First-principles data

[r2SCAN on r2SCAN+rVV10 geometries] isolated slab of 10 cation layers cut parallel to the (010) plane of β-Ga2O3 (space group C2/m), indexed on a 12.2 × 3.0 × 5.8 Å cell, with 2 H2O taken up on each face per 69 Å² cell (remark: the same calculation in r2SCAN+rVV10 missed its lab check): surface energy γ (mean of both faces, relative to the crystal and free H2O at 0 K) = 0.73 J/m², [E(slab + n H2O) − E(bare slab) − n E(H2O)]/n = -1.714 eV
[PBEsol on r2SCAN+rVV10 geometries] free-standing (100) slab of antipolar orthorhombic (Pbca) ZrO2 with 6 cation layers, indexed on a 10.1 × 5.3 × 5.1 Å cell, with 2 HF taken up on each face per 27 Å² cell (remark: not checked against measurements): surface energy γ (mean of both faces, relative to the crystal and free HF at 0 K) = -0.82 J/m², total energy referenced to the bulk monoclinic (P21/c) crystal and isolated HF molecules at T = 0 K = -188.5 meV per cation, parent-crystal ΔE vs. bulk monoclinic (P21/c) = 41.0 meV per cation, [E(slab + n HF) − E(bare slab) − n E(HF)]/n = -2.130 eV
[one-shot HSE06 on r2SCAN+rVV10 orbitals and geometries] isolated slab with 8 metal-atom layers built from bulk P42/nmc Hf0.5Zr0.5O2 in the (100) orientation, indexed on a 3.6 × 3.6 × 5.2 Å cell, Hf and Zr in alternate planes, at +3% biaxial strain, bare (remark: not checked against measurements; it may have no barrier to the lower form; only metastable): surface energy γ (mean of both faces, relative to the equally strained crystal) = 1.58 J/m², excess energy over the strain-free bulk monoclinic polymorph (P21/c) = 643.2 meV per cation
[r2SCAN on r2SCAN+rVV10 geometries] unsupported 4-cation-layer (001) slab cleaved from ferroelectric o-HfO2 (Pca21), polar axis c, with 1 × (F⁻ added on the positive face and O replaced by F on the negative face) per 26 Å² cell (remark: not checked against measurements): surface energy γ (mean of both faces, relative to the crystal and free HF and H2O at 0 K) = 1.14 J/m², ΔE vs. bulk m-phase (P21/c) and free HF and H2O at 0 K = 527.2 meV per cation, parent-crystal ΔE vs. bulk monoclinic (P21/c) = 61.7 meV per cation, E_vac at the face with positive polarisation charge referenced to E_vac at the face with negative polarisation charge = -1.09 eV
[RPBE on rescaled PBEsol geometries] WSi2 (tungsten silicide), (3 2 -1) face, C11b structure, unreconstructed, vicinal to (110), lowest-energy edge termination in PBEsol at midway chemical potentials, whose least coordinated atom is Si with 5 neighbours, stoichiometric (remark: not checked against measurements): surface energy γ = 2.17 J/m²
[optB88-vdW//rev-vdW-DF2] Pt2Si [I4/mmm], (101) surface, outer planes as cut: Si/Pt/Pt/Si at depths of 0.0/0.8/2.5/3.3 Å, axes: 4.0 × 4.0 × 6.0 Å (remark: not checked against measurements): surface energy γ (at mid-range chemical potentials) = 1.73 J/m²
[one-shot HSE06 on r2SCAN+rVV10 orbitals and geometries] free-standing (0001) film of 6 cation layers cut from layered hexagonal (P63/mmc) ZnO, indexed on a 3.4 × 3.4 × 4.4 Å cell, bare (remark: not checked against measurements): surface energy γ (mean of both faces) = 0.38 J/m², energy above the bulk wurtzite phase (P63mc) = 209.5 meV per cation, energy of the crystal that it was cut from relative to the bulk wurtzite (P63mc) phase = 130.2 meV per cation
[one-shot HSE06 on r2SCAN+rVV10 orbitals and geometries] a free-standing (101) film of 6 cation layers cut from rutile (P42/mnm) TiO2, 2×1 cell, with 1 H2O taken up on each face per 50 Å² cell (remark: the same calculation in r2SCAN+rVV10 missed its lab check): surface energy γ (mean of both faces, relative to the crystal and free H2O at 0 K) = 0.69 J/m², [E(slab + n H2O) − E(bare slab) − n E(H2O)]/n = -1.299 eV
[PBEsol on r2SCAN+rVV10 geometries] a free-standing (110) film of 4 cation layers cut from rutile (P42/mnm) SnO2, 2×1 cell, with 2 × (O replaced by NH) on each face per 43 Å² cell (remark: not checked against measurements): surface energy γ (mean of both faces, relative to the crystal and free NH3 and H2O at 0 K) = 1.26 J/m², energy relative to the bulk rutile (P42/mnm) phase and free NH3 and H2O at 0 K = 423.6 meV per cation, ΔE per O → NH substitution vs. the bare slab (NH3 in, H2O out, negative if favorable) = 0.170 eV
[LDA on r2SCAN+rVV10 geometries] free-standing θ-Al2O3(100) slab (C2/m) with 3 cation layers, indexed on a 11.8 × 2.9 × 5.6 Å cell, bare (remark: not checked against measurements): surface energy γ (mean of both faces) = 1.28 J/m², energy relative to the bulk α (corundum, R-3c) phase = 561.6 meV per cation, energy of the crystal that it was cut from relative to the bulk α (corundum, R-3c) phase = 127.8 meV per cation, unsigned vacuum potential jump ΔV_vac between opposite faces = 2.49 eV